formula	symmetry	case	theory	remark	E_surf [J/m2]
V2Cr2GaSe8	No. 44	(110) slab, 5.0 Å film	DFT-PBEsol	-	0.4
ordered Hg0.2Zn0.8Te	No. 160	(11-20) slab, 4.4 Å film	DFT-PBEsol	-	0.2
CaAgGa4	No. 12	(110) slab, 10.2 Å film	DFT-HSE06	doubtful: it includes the strain energy of another functional's geometry	0.7
Rh3Cu7	No. 12	(110) slab, 10.5 Å film	DFT-r2SCAN	-	2.0